crystal  symmetry  functional  calculated band gap [eV]  experiment
BaCuFeAmO5  P4mm  HSE  1.87  -
rhombohedral Mo3Cr3Ga2  R32  HSE  0.00  -
rhombohedral LaZnPO  R-3m  r²SCAN  1.45  LaZnPO (phase not stated): optical gap = 1.7 eV (direct allowed; weak absorption tail below 3 eV, assigned with bulk data and calculations, optical absorption)
cubic Na8TiAs4  Fd-3m  HSE  1.77  -